Computed values

Within r²SCAN with spin-orbit coupling, ZnCu2SiTeSe3 (space group Cm, No. 8) is found to have a CB-edge spin splitting Δc from r2SCAN of 4 meV, a coefficient of the k-linear term in the conduction-band-edge spin splitting calculated with r2SCAN of 0.39 eV Å, a Rashba-like share of the spin pattern at the bottom of the conduction band (r2SCAN meta-GGA) of 89 %, a fraction of the CBM spin texture along a single axis (r2SCAN) of 78 %, an overall proportion of CBM spin polarization along one axis from r2SCAN of 78 % and a ΔE_valley (VBM, r2SCAN) of 0.000 meV.